Calculated properties

monoclinic Sn2PtS6 [C2/m] (biaxially strained by -0.5% in the (001) plane) was studied in HSE06+D3, where its lattice parameter a equals 13.29 Å, its lattice parameter b equals 3.590 Å, its cell length c equals 8.521 Å, its mass per unit volume equals 5.288 g cm⁻³, its mean distance to the closest neighbouring atom equals 2.448 Å and its shortest Sn–X distance (X in the first shell) equals 2.535 Å.
Within HSE06, tetragonal CsMnSb [P4/nmm] is found to have a net spin moment of 0.00 μ_B/atom.
tetragonal K2MgBr2Cl2 [I4/mmm] was studied in r2SCAN, where its m_e* equals 0.38 m₀.
Within r2SCAN, monoclinic Sr2CoIn2O6 [C2/m] is found to have a largest atomic spin magnetic moment of 2.666 μB.
triclinic CdBiAsO5 [P-1] (biaxially strained by -3% in the (001) plane) was studied in PBEsol, where its calculated smallest direct gap equals 3.097 eV.
Within LDA, trigonal Pt2Ga2Sn [P-3m1] is found to have a DOS within ~0.2 eV of E_F of 0.267 states/eV per atom.
Within LDA, rhombohedral Hf5C4O [R-3m] (constrained to the Ti5C4O lattice) is found to have a DOS within ~0.2 eV of E_F of 0.242 states/eV per atom.
Within HSE06, Au7AgCuSn3 [Imm2] (-1.2% uniaxial strain along [010]) is found to have a calculated band gap of 0.00 eV.